TiZr2SiO8 [#35], Sb at the Ti position (SbTi), 1 in 4
functional: GGA-PBEsol
net spin moment of the cell: 1 μB
largest spin moment on one atom: 0.443 μB

HC2N3 [Cmc21]
functional: HSE12s
calculated band gap: 6.44 eV

Mg2MnNi3 [P63/mmc], (10-10) surface, 12.7 Å film
functional: HSE
remark: doubtful
work function: 3.83 eV

(10-10)-oriented InLiSe2 surface [#166], 11.2 Å film
functional: r²SCAN
work function: 5.50 eV